When a (10-10)-oriented Ba2Ag surface (#164) (8.2 Å thick) is calculated with r2SCAN+SOC, the work function Φ is 2.3 eV.